cubic CLa6Sb2 (111) (space group Fm-3m, no. 225), 11.5 Å thick layer
functional: DFT-r2SCAN
density of states within about 0.2 eV of the Fermi level: 1.155 states/eV per atom

tetragonal Ag3Co3CuIr (space group P-4m2, no. 115)
functional: DFT-PBEsol
density of states within about 0.4 eV of the Fermi level: 1.047 states/eV per atom
spin polarisation near the Fermi level: -62.82 %
largest spin moment on one atom: 1.824 μB

orthorhombic Ba3Ge16Ir4 (space group Fmmm, no. 69), neutral Ge vacancy (V_Ge) (site 1 of 4), 46-atom cell, μ_i = μ_i(pure element)
functional: DFT-r2SCAN
formation energy: 0.58 eV

tetragonal Al4Au8Ba3Sn4Sr (space group I4mm, no. 107)
functional: DFT-PBEsol
energy of mixing from BaAu2AlSn and SrAu2AlSn in the P4/nmm structure: 0.147 meV/atom